Calculated properties

BuPO3H2 adsorbed on hydroxylated anatase TiO2(001), with 4.7 terminal OH per nm², adsorbed without dissociation, 0.78/nm² / rev-vdW-DF2//r2SCAN+rVV10 (remark: not checked against measurements; the real surface's reconstruction is left out) / adsorption energy, defined as E(adsorbate/surface) − E(surface) − E(free adsorbate): -1.50 eV
RuO4/Si(100)-(2×1)-H (one H bonded to each dimer atom), adsorbed without dissociation, 0.85/nm² / r2SCAN+rVV10 (remark: not checked against measurements; the gap nearly closes, so it's sensitive to the cell and method; at best metastable, as a reacted form is lower in r2SCAN+rVV10; a bond of the surface opens) / adsorption energy, defined as E(adsorbate/surface) − E(surface) − E(free adsorbate): -3.32 eV
low-cristobalite SiO2 (101) facet terminated by single silanols at 4.9/nm², surface O atom (bonded to Si, and to Hf of the adsorbate; 0.4 Å below the adsorbate-free surface's top heavy atom) beside the adsorbed product of the step O-Hf(NEtMe)3* + glycol → O-Hf(NEtMe)2(OCH2CH2OH)* + HNEtMe (earlier: Hf(NEtMe)4 binds at O-H and loses NEtMe as HNEtMe), coverage = 0.61/nm2 / r2SCAN ΔSCF on r2SCAN+rVV10 geometries (remark: its lab check passed, but had no case like this; the product may have lower forms) / O 1s binding energy (referenced to the vacuum level of the adsorbate-free surface, calibrated to one measured line): 536.37 eV / O 1s CLS relative to the substrate component: -1.60 eV / initial-state component of the O 1s binding energy shift with respect to the substrate line: -0.92 eV / final-state component of the O 1s CLS (referenced to the substrate line): -0.68 eV
gaseous RhBr, name: rhodium monobromide / binary-encounter-Bethe (BEB) theory on Hartree-Fock orbitals with an ωB97M-V threshold (remark: not checked against measurements; its ionization threshold is unsure; Hartree-Fock's electronic state may differ from DFT's) / total cross section for ionization by electron impact at 10 eV: 0.345 Å² / total cross section for ionization by electron impact at 12 eV: 1.32 Å² / total cross section for ionization by electron impact at 15 eV: 3.06 Å² / total cross section for ionization by electron impact at 20 eV: 5.51 Å² / total cross section for ionization by electron impact at 30 eV: 8.27 Å² / total cross section for ionization by electron impact at 50 eV: 10.1 Å²
beta-Si3N4, Si-site Sn / HSE / shortest Sn–N separation, defect charge 0: 1.96 Å / displacement of Sn from the lattice site in charge state 0: 0.08 Å / shortest Sn–N separation, defect charge -2: 2.11 Å / displacement of Sn from the lattice site in charge state -2: 1.80 Å
S-site vacancy in a freestanding monolayer of the 1T polytype of SnS2 / dielectric-dependent range-separated hybrid r2SCAN (remark: such values missed their lab check) / (2+/1+) defect level above the top of the valence band: 1.53 eV / (2+/1+) defect level below the bottom of the conduction band: 2.05 eV / ε(+2/+1) − E_vac: -6.49 eV / (1+/0) defect level above the top of the valence band: 1.89 eV / (1+/0) defect level below the bottom of the conduction band: 1.69 eV / ε(+1/0) − E_vac: -6.13 eV
zinc-blende GaAs [F-43m], interstitial Na, in the lowest form on its migration path / GGA-PBEsol (remark: the same calculation in r2SCAN missed its lab check) / diagonal component of the isotropic elastic dipole tensor, P_11 = P_22 = P_33 (charge state +1, E_F at VBM, positive for lattice expansion): 7.3 eV
AbA BcB AbA BaB stacked MoS2 homostructure of 4 layers, stacking sequence read from the bottom up, capital letters denote anions / r2SCAN+rVV10 (remark: not checked against measurements) / avg. ESP at layer 2 atoms minus avg. ESP at layer 1 atoms (bottom-up numbering): -45.9 mV / 2D electron density gained by layer 2 from layer 1 beneath it: 1.70 ×10¹² cm⁻² / avg. ESP at layer 3 atoms minus avg. ESP at layer 2 atoms (bottom-up numbering): 54.1 mV / 2D electron density gained by layer 3 from layer 2 beneath it: -1.78 ×10¹² cm⁻² / avg. ESP at layer 4 atoms minus avg. ESP at layer 3 atoms (bottom-up numbering): -7.6 mV / 2D electron density gained by layer 4 from layer 3 beneath it: 0.10 ×10¹² cm⁻²
reaction H2* → 2 H* on Al/Ni-terminated NiAl(110) precovered with 12.8 Al per nm², A = 0.94 nm² / harmonic transition-state theory on rev-vdW-DF2 (remark: this method missed its lab check on clean surfaces' barriers) / log10 of the rate constant of the forward reaction in s⁻¹ at 200 °C: 0.3 / log10 of the rate constant of the forward reaction in s⁻¹ at 300 °C: 1.9 / log10 of the rate constant of the forward reaction in s⁻¹ at 400 °C: 3.0 / log10 of the reverse rate constant in s⁻¹ at 300 °C, per site at unit coverages: 4.2 / base-10 logarithm of the reactive sticking coefficient at 300 °C: -9.6
am-InGaZnO4 with a surface OH concentration of 6.9 per nm², surface Ga atom (bonded to 4 O, and to Cl of the adsorbate; 1.0 Å below the adsorbate-free surface's top heavy atom) beside the adsorbed product of the step O-H* + HfCl4 → O-HfCl3* + HCl, coverage = 0.86/nm2 / r2SCAN on r2SCAN+rVV10 geometries (remark: one small patch, and a learned potential made the glass; the surface is metastable, as it has a lower form; the product may have lower forms) / ground-state Bader charge of Ga: 1.90 e / Bader charge on Ga in the core-hole state, including the charge of the hole: 2.27 e
the gas-phase dissociative ionization e⁻ + GeMeF → GeF⁺ + CH3 + 2 e⁻ / PBE0-D3(BJ)//ωB97X-D3(BJ) (remark: not checked against measurements) / thermochemical threshold at 0 K: 10.29 eV
reaction Zn(C2H5)(acac)* → Zn(acac)* + C2H5* on Ni(111), acac: acetylacetonate / RPBE//rev-vdW-DF2 (remark: no saddle, as the path falls straight to the products) / peak energy of the proposed reaction pathway with respect to the gaseous reactant: 1.00 eV
defect-free freestanding 1H-MoS2 monolayer with one O atom on it, at its landing site / HSE06-D3(BJ) on r2SCAN+rVV10 geometries / computed band gap at Γ for a periodic sheet of 81 atoms: 2.15 eV
CoSi2, (331) facet, unreconstructed fluorite lattice, miscut from (111), terraces capped by a whole Si-Co-Si triple layer, second most favourable edge in PBEsol with chemical potentials halfway between their limits, 4-coordinate Si as the most undercoordinated atom, 1 additional Si atom per repeat compared with the bulk and terraces / LDA on rescaled PBEsol geometries (remark: not checked against measurements) / surface formation energy (chemical potentials midway between the pure elements' limits): 2.4 J m-2
the reactant complex of the gas-phase oxidative addition PtCl2(CO) + HI → PtHCl2I(CO), singlet / PW6B95-D3(BJ)//ωB97X-D3(BJ) (remark: not checked against measurements) / enthalpy relative to the separated reactants at 298 K: -95.6 kJ/mol
Fe/1T-HfSe2 monolayer with one upper-face Se monovacancy (one Fe atom, no substrate), transition state for permeation through the layer / r2SCAN+rVV10 / height relative to the layer mid-plane (negative below): -0.29 Å / atoms-in-molecules (AIM) charge on Fe: -0.12 e / d_min(Fe–Se): 2.46 Å / d_min(Fe–Hf): 2.55 Å / ΔE_def(sheet): 0.38 eV
one V atom on free-standing pristine monolayer GaSe, at its deepest site / r2SCAN+rVV10 / vertical distance from the sheet midplane: 0.00 Å / atoms-in-molecules (AIM) charge on V: 0.68 e / Hirshfeld spin moment of V: 2.98 μ_B / net magnetic moment (spin): 5 μ_B / d_min(V–Se): 2.52 Å / d_min(V–Ga): 2.60 Å
gaseous SiFBr2, name: dibromofluorosilyl radical / ωB97M-V//ωB97X-D3(BJ) (remark: not checked against measurements) / vertical ionization energy: 9.04 eV / vertical electron affinity (VEA): 2.08 eV / EA_ad: 3.08 eV / vertical electron detachment energy of the anion: 3.80 eV
the first intermediate in the aqueous oxidation of the Si-H bond of Si(NH2)3-H (a cluster model of hydrogen-rich nitride or polysilazane) by H2O2, 3 further explicit waters, etchant at 1 mol/L, multistep oxidation; at this point: adduct / ωB97M-V/SMD//B3LYP-D4 / Si–H(leaving group) Wiberg bond index: 0.80 / partial charge on the central Si from IAO population analysis: 1.50 e / IAO atomic charge on the departing H atom: -0.25 e / Si-O WBO (newly formed bond): 0.53
Ge-doped layered hexagonal AlN with charge-compensating cation vacancies (Ge on 6.25%, vacancies on 2.08% of cation sites), layers held flat, stress-free, Al44Ge3N48 SQS supercell, one configuration / GGA-PBEsol (remark: not checked against measurements) / energy difference from the wurtzite phase, E − E_wurtzite: 189.9 meV per formula unit
cubic BAs [#216], B-site Ge, defect charge of +1 / GGA-PBEsol (remark: from a small supercell, whose images affect the defect strongly) / Ge self-force constant (same in all directions): 18.6 eV/Å²
gas-phase ion-pair formation e⁻ + ZrCpMe2 → ZrMe2⁺ + Cp⁻ + e⁻ / r2SCAN-D4//ωB97X-D3(BJ) (remark: not checked against measurements) / thermochemical threshold at 0 K: 8.82 eV
gas-phase reaction WCp2H2 + H2O → WCpH2(OH) + CpH / r2SCAN-D4//PBE0-D3(BJ) (remark: not checked against measurements; the barrier from the reactants' complex may be much higher) / Δ‡H (one step, 298 K, from separated reactants): 137.8 kJ/mol
c-[CCCH2CH2CHCHCH2CH]* + O* → c-[CCCH2CH2CCHCH2CH]* + OH* on Rh(211) / optB88-vdW//rev-vdW-DF2 (remark: not checked against measurements) / reaction energy for separately adsorbed reactants and products: 0.25 eV